{"formula": "Al(111)–ZrSi2(111) (C49 type) interface", "xc": "r2SCAN+rVV10", "work of separation W_sep [J m-2]": 1.93, "adhesion energy Wad (capped at twice the metal's surface energy) [J m-2]": 1.93, "contact angle θ [degrees]": 29, "vertical distance across the interface [angstrom]": 1.83}
{"formula": "I-42d ZnSnP2(110) on Fddd Ag2SO4(011)", "xc": "r2SCAN+rVV10 with HSE06 band edges", "valence band offset of ZnSnP2 with respect to Ag2SO4 [eV]": 1.54, "conduction band offset of ZnSnP2 with respect to Ag2SO4 [eV]": 0.09}
{"formula": "cubic AuZn(111)/trigonal Ta2N(0001) junction", "xc": "r2SCAN+rVV10", "work of separation W_sep [J m-2]": 3.61, "shortest nearest-neighbor distance across the interface [angstrom]": 2.68, "contact potential difference V_CPD [eV]": -0.33}
{"formula": "monoclinic TiO(001) deposited on rhombohedral InF3(01-12)", "xc": "r2SCAN+rVV10 with HSE06 band edges", "remark": "this method failed a lab check: a barrier's change between two metals on one substrate", "barrier height ΦBn [eV]": -0.16, "barrier height ΦBp [eV]": 6.60}
{"formula": "tetragonal YB4(100)/orthorhombic ZrSi(001) junction", "xc": "r2SCAN+rVV10", "work of separation W_sep [J m-2]": 2.48, "shortest nearest-neighbor distance across the interface [angstrom]": 1.99, "contact potential difference V_CPD [eV]": 0.14}
{"formula": "rhombohedral ZnPdF6(01-12)/rhombohedral InGaZnO4(11-20) junction", "xc": "r2SCAN+rVV10", "work of separation W_sep [J m-2]": 0.75, "shortest nearest-neighbor distance across the interface [angstrom]": 1.84, "interface dipole (ID) [eV]": 1.42}
{"formula": "OsB2 in contact with 4H-SiC(0001)", "xc": "r2SCAN with HSE06 band edges", "remark": "this method failed its lab check", "barrier height ΦBn [eV]": 1.89, "barrier height ΦBp [eV]": 1.25}
{"formula": "AlAs0.6875Sb0.3125/AlAs interface grown on GaAs(001)", "xc": "HSE06 + SOC", "conduction band offset of AlAs with respect to AlAs0.6875Sb0.3125 [eV]": 0.036, "valence band offset of AlAs0.6875Sb0.3125 with respect to AlAs [eV]": 0.646, "calculated Eg(AlAs0.6875Sb0.3125) [eV]": 1.289, "calculated Eg(AlAs) [eV]": 1.971}
{"formula": "interfacial In_Si in the abrupt model of SiO2 on Si(001)", "case": "at a coverage of 0.42 × 10¹⁴ atoms cm⁻²", "xc": "r²SCAN", "remark": "an idealized interface; this method failed its lab check", "dopant segregation energy (interface minus Si bulk) [eV]": -0.20}
{"formula": "GaAs0.75Sb0.25/In0.5Ga0.5As interface grown on InP(001)", "xc": "HSE06 + SOC", "conduction band offset of In0.5Ga0.5As with respect to GaAs0.75Sb0.25 [eV]": -0.243, "valence band offset of GaAs0.75Sb0.25 with respect to In0.5Ga0.5As [eV]": 0.295, "calculated Eg(GaAs0.75Sb0.25) [eV]": 0.600, "calculated Eg(In0.5Ga0.5As) [eV]": 0.652}
{"formula": "orthorhombic Nb2B3(111)/monoclinic In2Ge2O7(111) junction", "xc": "r2SCAN+rVV10", "remark": "this method failed a lab check: work of separation", "work of separation W_sep [J m-2]": 2.39}
{"formula": "crystalline Mo3HfN4 deposited on a-HfO2, with 4.5 O/nm² at the interface", "xc": "r²SCAN", "remark": "a learned potential made the glass", "metal work function after separation from the dielectric [eV]": 5.796}
{"formula": "R-3m CdCN2(11-20) on Pbcm CaNb2O4(010)", "xc": "r2SCAN+rVV10 with HSE06 band edges", "valence band offset of CdCN2 with respect to CaNb2O4 [eV]": -2.08, "conduction band offset of CdCN2 with respect to CaNb2O4 [eV]": -0.58}
{"formula": "Cmce CoGe2(201) on R3m MoS2(0001)", "xc": "r2SCAN+rVV10 with HSE06 band edges", "remark": "this method failed a lab check: a barrier's change between two metals on one substrate", "barrier height ΦBn [eV]": 0.51, "barrier height ΦBp [eV]": 0.90}
{"formula": "TaSi2 on Si(110), with segregated In", "xc": "r²SCAN", "interfacial energy γ [J m-2]": 1.61}
{"formula": "orthorhombic CuTe(001)/monoclinic As2Se3(010) junction", "xc": "r2SCAN+rVV10", "shortest nearest-neighbor distance across the interface [angstrom]": 3.45, "interface dipole (ID) [eV]": -0.19}
{"formula": "K(110)–W2C(101) (ζ-Fe2N type) interface", "xc": "r2SCAN+rVV10", "work of separation W_sep [J m-2]": 1.10, "adhesion energy Wad (capped at twice the metal's surface energy) [J m-2]": 0.26, "contact angle θ [degrees]": 0, "vertical distance across the interface [angstrom]": 2.36}
{"formula": "KTa0.75Nb0.25O3/NaNbO3 interface grown on KTa0.75Nb0.25O3(001)", "xc": "a dielectric-dependent hybrid + SOC", "valence band offset of KTa0.75Nb0.25O3 with respect to NaNbO3 [eV]": -0.191, "calculated Eg(KTa0.75Nb0.25O3) [eV]": 3.450, "calculated Eg(NaNbO3) [eV]": 3.144}
{"formula": "single-layer ZrS2/Au(100)", "xc": "r2SCAN+rVV10 with HSE06 band edges", "remark": "this method failed a lab check: a barrier's change between two contacts, against spectra", "barrier height ΦBn [eV]": 0.357, "barrier height ΦBp [eV]": 1.629}
{"formula": "CrTi deposited on a-HfSiO4", "xc": "r²SCAN", "remark": "a learned potential made the glass", "metal work function after separation from the dielectric [eV]": 3.432, "work of separation W_sep without relaxation [J m-2]": 2.498}
{"formula": "orthorhombic Si2N2O(100)/cubic Al(111) junction", "xc": "r2SCAN+rVV10", "remark": "this method missed its lab check", "out-of-plane static εr of the film": 5.45}
{"formula": "a-Zr0.7Ti0.3O2 on GaP", "xc": "dielectric-dependent PBE0", "remark": "a learned potential made the glass; this method failed its lab check", "calculated Eg (insulator) [eV]": 4.976}
{"formula": "Pm-3m ScAl3(111) on Pbca HfO2(011)", "xc": "r2SCAN+rVV10", "remark": "this method failed a lab check: work of separation", "work of separation W_sep [J m-2]": 1.34}
{"formula": "Al0.75Ga0.25Sb/In0.75Ga0.25As interface grown on AlP0.0625Sb0.9375(001)", "xc": "HSE06 + SOC", "conduction band offset of In0.75Ga0.25As with respect to Al0.75Ga0.25Sb [eV]": -1.395, "valence band offset of Al0.75Ga0.25Sb with respect to In0.75Ga0.25As [eV]": 0.195, "calculated Eg(Al0.75Ga0.25Sb) [eV]": 1.369, "calculated Eg(In0.75Ga0.25As) [eV]": 0.169}
{"formula": "Zn(0001) on Hf-ended SrHfO3(101) (orthorhombic perovskite structure)", "xc": "r2SCAN+rVV10", "vertical distance across the interface [angstrom]": 2.53}
{"formula": "Fe3Ca deposited on a-ZrO2", "xc": "r2SCAN with HSE06 band edges", "remark": "a learned potential made the glass; doubtful", "barrier height ΦBp [eV]": 4.375}
{"formula": "amorphous B2O3 on InAs", "xc": "r2SCAN with hybrid band edges", "remark": "a learned potential made the glass; this method failed its lab check", "electron barrier height [eV]": 5.715, "hole barrier height [eV]": 4.433}
{"formula": "Al0.8125Ga0.1875As/AlAs0.6875P0.3125 interface grown on GaAs0.9375Sb0.0625(001)", "xc": "HSE06 + SOC", "conduction band offset of AlAs0.6875P0.3125 with respect to Al0.8125Ga0.1875As [eV]": -0.265, "valence band offset of Al0.8125Ga0.1875As with respect to AlAs0.6875P0.3125 [eV]": 0.192, "calculated Eg(Al0.8125Ga0.1875As) [eV]": 1.957, "calculated Eg(AlAs0.6875P0.3125) [eV]": 1.885}
{"formula": "Cmcm TiSi2(010) on I4/mmm Ca4Sb2O(001)", "xc": "r2SCAN+rVV10", "remark": "this method failed a lab check: work of separation", "work of separation W_sep [J m-2]": 1.07}
{"formula": "trigonal Ta2N(0001)/tetragonal Sr2ZnN2(001) junction", "xc": "r2SCAN+rVV10", "shortest nearest-neighbor distance across the interface [angstrom]": 1.95, "interface dipole (ID) [eV]": 3.92}
{"formula": "Sb(0001)–Mo2C(110) (ζ-Fe2N type) interface", "xc": "r2SCAN+rVV10", "work of separation W_sep [J m-2]": 2.15, "contact angle θ [degrees]": 0, "vertical distance across the interface [angstrom]": 1.69}
{"formula": "largely disordered CaRe deposited on a-ZrO2, with 4.5 O/nm² at the interface", "xc": "r²SCAN", "remark": "a learned potential made the glass; this method failed its lab check", "effective workfunction Φ_eff [eV]": 3.291}